First-principles data

Compound & Space group & Case & Functional & DOS near E$_{F}$ (about ±0.4 eV) [states/eV per atom] \\
\hline
Pd3 Pt1 Sr2 & R$\bar{3}$m, rhombohedral & zinc substitutional on platinum, substitution level 1/4 & PBEsol & 0.468 \\